1. the reaction Ru(acac)2(CO)2* + O* → Ru(acac)2(CO)* + CO2* on Ru(10-15), acac: acetylacetonate: harmonic transition-state theory on RPBE//rev-vdW-DF2 (remark: only an estimate, as no saddle converged) base-10 logarithm of the per-site forward rate constant in s⁻¹ at 200 °C and unit coverages -3.2, base-10 logarithm of the per-site forward rate constant in s⁻¹ at 300 °C and unit coverages -0.1, base-10 logarithm of the per-site forward rate constant in s⁻¹ at 400 °C and unit coverages 2.1, log10 of the reverse rate constant in s⁻¹ at 300 °C, per site at unit coverages -12.6
2. elementary step MoO₂Cl₂* → MoOCl₂* + O* on H-covered Mo(110) with 5.3 preadsorbed H atoms per nm², 1.12 nm² cell: harmonic transition-state theory on rev-vdW-DF2 (remark: this method missed its lab check on clean surfaces' barriers; it may split as it lands; may be too fast, as any rise to the separated fragments isn't counted) log10 of the forward rate constant in s⁻¹ at 200 °C 10.1, log10 of the forward rate constant in s⁻¹ at 300 °C 10.6, log10 of the forward rate constant in s⁻¹ at 400 °C 11.0
3. decomposition of surface-bound N₂ to 2 surface-bound nitrogen atoms on Rh(111) already carrying 11.9 F per nm², 1.01 nm² cell: harmonic transition-state theory on optB88-vdW//rev-vdW-DF2 (remark: the same calculation in rev-vdW-DF2 missed its lab check on clean surfaces' barriers; the layer rearranges into a higher form than its reference, and a lower one may exist) log10 of the forward rate constant in s⁻¹ at 200 °C -38.0, log10 of the forward rate constant in s⁻¹ at 300 °C -29.3, log10 of the forward rate constant in s⁻¹ at 400 °C -23.2, log10 of the reverse rate constant in s⁻¹ at 300 °C, per site at unit coverages -15.2, log10 of the reactive sticking probability at 300 °C, assuming no blocking by the layer -40.8
4. bond scission of adsorbed CH₂NH₂ that gives CH₂NH* and H* on cobalt (0001): harmonic transition-state theory on r2SCAN+rVV10//rev-vdW-DF2 (remark: the same calculation in rev-vdW-DF2 missed its lab check on barriers) log10 of the forward rate constant in s⁻¹ at 200 °C 4.5, log10 of the forward rate constant in s⁻¹ at 300 °C 6.0, log10 of the forward rate constant in s⁻¹ at 400 °C 7.1, log10 of the reverse rate constant in s⁻¹ at 300 °C, per site at unit coverages 2.4
5. the reaction SiCl2* → SiCl* + Cl* on Si-terminated C54-TiSi2(111): harmonic transition-state theory on RPBE//rev-vdW-DF2 (remark: the saddle has no imaginary mode on a rigid slab; the surface itself rearranges) log10 of the forward rate constant in s⁻¹ at 200 °C 4.3, log10 of the forward rate constant in s⁻¹ at 300 °C 5.7, log10 of the forward rate constant in s⁻¹ at 400 °C 6.6, log10 of the reverse rate constant in s⁻¹ at 300 °C, per site at unit coverages 7.8, common logarithm of the reaction probability per molecule striking the surface from the gas at 300 °C -0.7
6. formation of Al(CH₃CH(CH₂)CH₃)F* and F* from Al(CH₃CH(CH₂)CH₃)F₂* on the RuAl(100) surface terminated by aluminum: harmonic transition-state theory on r2SCAN+rVV10//rev-vdW-DF2 (remark: the same calculation in rev-vdW-DF2 missed its lab check on barriers) log10 of the forward rate constant in s⁻¹ at 200 °C -0.5, log10 of the forward rate constant in s⁻¹ at 300 °C 1.8, log10 of the forward rate constant in s⁻¹ at 400 °C 3.5, log10 of the reverse rate constant in s⁻¹ at 300 °C, per site at unit coverages 10.3, common logarithm of the reaction probability per molecule striking the surface from the gas at 300 °C 0.0
7. splitting of adsorbed CNH into adsorbed CN and one hydrogen adatom on the silicon-terminated (101̄1) plane of hexagonal MoSi₂: harmonic transition-state theory on rev-vdW-DF2 (remark: this method missed its lab check on barriers) log10 of the forward rate constant in s⁻¹ at 200 °C 2.7, log10 of the forward rate constant in s⁻¹ at 300 °C 4.6, log10 of the forward rate constant in s⁻¹ at 400 °C 5.9
8. elementary step cyclo[C(CHCH)CHCHCHCH]* → cyclo[C(CHC)CHCHCHCH]* + H* on the Ir(111) surface: harmonic transition-state theory on r2SCAN+rVV10//rev-vdW-DF2 (remark: the same calculation in rev-vdW-DF2 missed its lab check on barriers) log10 of the forward rate constant in s⁻¹ at 200 °C 8.9, log10 of the forward rate constant in s⁻¹ at 300 °C 9.7, log10 of the forward rate constant in s⁻¹ at 400 °C 10.3, log10 of the reverse rate constant in s⁻¹ at 300 °C, per site at unit coverages 8.8
9. reaction C2H2* → 2 CH* on Mo/N-terminated β-Mo2N(001): harmonic transition-state theory on r2SCAN+rVV10//rev-vdW-DF2 (remark: the same calculation in rev-vdW-DF2 missed its lab check on barriers) log10 of the forward rate constant in s⁻¹ at 200 °C -3.8, log10 of the forward rate constant in s⁻¹ at 300 °C -0.8, log10 of the forward rate constant in s⁻¹ at 400 °C 1.3, log10 of the reverse rate constant in s⁻¹ at 300 °C, per site at unit coverages -10.9, common logarithm of the reaction probability per molecule striking the surface from the gas at 300 °C 0.0